1. a-InGaZnO4 at a low density of 4.75 g/cm³, O atom (bonded to 2 In and 2 Zn; 3.75 Å from the defect) at interstitial H (charge -1; as a hydroxyl; nearest metals Ga at 2.4 Å, Zn at 2.6 Å, In at 2.8 Å, Zn at 3.3 Å and Zn at 3.4 Å): HSE06 on r2SCAN geometries (remark: such values missed their lab check; a learned potential made the glass; metals trap two of the electrons, and in HSE06 such forms are almost never as stable as charge +1; includes a lasting rearrangement of the glass) electric quadrupole coupling constant C_Q of the O-17 nucleus 1.61 MHz